First-principles data

harmonic transition-state theory on RPBE//rev-vdW-DF2 gives the reaction CCCHCHCCO* → CCHCHCC* + CO* on Mo(111) (remark: the saddle has no imaginary mode on a rigid slab; a lower minimum than the products' lies just after the saddle) a log10 of the reverse rate coefficient in s⁻¹ per surface site at 300 °C, for unit coverages of the reacting species of 10.7.
harmonic transition-state theory on optB88-vdW//rev-vdW-DF2 gives the reaction SiCl2I* → SiClI* + Cl* on Si-terminated C49-TiSi2(021) (axes a < c < b) (remark: the same calculation in rev-vdW-DF2 missed its lab check on barriers; the barrier may be far too high, as the path may not begin at the reactant's lowest pose) a log10 of the reverse rate coefficient in s⁻¹ per surface site at 300 °C, for unit coverages of the reacting species of 3.0.
harmonic transition-state theory on rev-vdW-DF2 predicts that the elementary step RuH(PF₃)₂* + * → Ru(PF₃)₂* + H* on Ru(0001) (remark: this method missed its lab check on barriers) has a log10 of the reverse rate coefficient in s⁻¹ per surface site at 300 °C, for unit coverages of the reacting species of 10.2.
harmonic transition-state theory on r2SCAN+rVV10//rev-vdW-DF2 gives the surface reaction SiHBr₃(a) → SiHBr₂(a) + Br(a) on the Si termination of hexagonal MoSi₂(101̄1) (remark: the same calculation in rev-vdW-DF2 missed its lab check on barriers; the surface itself rearranges; the saddle is mainly another motion than the bond's breaking; further bonds break past the saddle) a log10 of the reverse rate coefficient in s⁻¹ per surface site at 300 °C, for unit coverages of the reacting species of -1.0.